HSE06 run on MoPtAu (Cmmm) finished: elastic Debye temperature = 297.3 K
PBEsol run on Cr5Ir (P4/mmm, tetragonal), 2 GPa finished: lattice constant a = 2.810 Å, lattice constant c = 8.812 Å, density = 10.79 g/cm³, mean distance to the nearest neighbour = 2.432 Å, shortest distance from Cr to its first shell of neighbours = 2.391 Å, longest distance from Cr to its first shell of neighbours = 2.810 Å
CHGNet 0.3.0 (machine-learned potential) run on ordered Ge0.75Si0.25 (P2_1/m, monoclinic), +2% biaxial strain parallel to (001) (remark: without LO-TO splitting) finished: highest zone-center phonon frequency = 362 cm⁻¹
PBEsol run on mercury difluoride (Pnma, orthorhombic) (remark: doubtful: two programs disagree under PBEsol) finished: hole mass (harmonic mean over directions) = 4.790 m_e
MACE-MPA-0 (machine-learned potential) run on La2Fe2Ag (Cmmm) finished: volume = 22.8 Å³ per atom
r²SCAN+D3(BJ) run on C10H10Cl4N2Pt (C2/m), at 3 GPa finished: lowest optical phonon at the zone centre (negative if imaginary) = 67.40 cm⁻¹
PBEsol run on As2GeTi4Zr2 (Amm2, orthorhombic) finished: volume = 17.2 Å³ per atom
LDA+U run on GeMnO2 (Cmc2_1, orthorhombic), +1% biaxial strain parallel to (010) finished: net magnetic moment = 0.00 μB per atom
r²SCAN+rVV10 run on Ca4CdNi4 (C2/m, monoclinic) finished: volume = 20.7 Å³ per atom
r²SCAN run on HfSe4Sn (P-42c, tetragonal) finished: density = 5.307 g/cm³, mean distance to the nearest neighbour = 2.525 Å, lattice constant a = 5.959 Å, lattice constant c = 10.80 Å, mean distance from the Hf site to its 4 nearest neighbours = 2.520 Å
RPA@r²SCAN run on cubic double perovskite CrNbO6Sr2, spin-unpolarized finished: energy relative to the ferromagnetic start = 1393 meV per Cr atom
mTASK run on ordered Sr0.5Ca0.5AuIn4 (Pmm2, orthorhombic) finished: density of states within about 0.4 eV of the Fermi level = 0.348 states/eV per atom